First-principles data

[PBEsol] Zn2MgSr5 [Fmmm, #69], neutral Mg vacancy (VMg), 32-atom cell, from the pure elements: formation enthalpy = 0.5 eV
[SCAN+rVV10] AuAg3Pt4W4 [I4mm, #107]: electronic density of states near the Fermi level (within about 0.4 eV) = 0.405 states/eV per atom
[TM] In3AuTi4 [P4/mmm, #123], Sn-for-In substitution (SnIn) (site 2 of 2), 1 in 12 (remark: doubtful: it includes the strain energy of another functional's geometry): substitution energy = -0.4 eV
[r2SCAN] Zr2Mo2C3 [R3m], (11-20) surface, 6.3 Å film: surface energy γ = 2.5 J/m²